Computed values

When P substituting for As (site 2 of 5) in BeAs2 (C2/c) (1 in 16) is calculated with SevenNet-0 (machine-learned potential), the substitution energy E_sub is -0.22 eV.
When Bi substituting for Se (site 3 of 3) in Hf2SnSSe5 (Cm) (1 in 30) is calculated with rVV10 (remark: doubtful), the substitution energy E_sub is 0.76 eV.
We ran r2SCAN on Sn substituting for Pb in Zr5Pb3 (P6_3/mcm) (1 in 12) and found that its substitution energy E_sub is -0.68 eV.
We ran HSE06 on Ti substituting for Zr in Zr2ZnGa3 (R-3m) (1 in 8) and found that its substitution energy E_sub is 0.71 eV.
When I substituting for Se (next to 3 Zr) in ZrPtSe2Te2 (P3m1) (1 in 8) is calculated with PET-OMat-S (machine-learned potential) (remark: doubtful: it includes the strain energy of another functional's geometry), the substitution energy E_sub is 0.47 eV.
When Sn substituting for Sb (site 2 of 3) in In5As2Sb3 (Cm) (1 in 9) is calculated with PET-MAD-S 1.6 (machine-learned potential), the substitution energy E_sub is 0.89 eV.
When Na substituting for Mn in hexagonal Mn3Ga (1 in 18) is calculated with PET-OMat-S (machine-learned potential) (remark: not the ground state), the substitution energy E_sub is 2.47 eV.
When In substituting for Re in Nb2WReSe8 (Pmm2) (1 in 4) is calculated with r2SCAN+D3(BJ) (remark: doubtful), the substitution energy E_sub is -0.15 eV.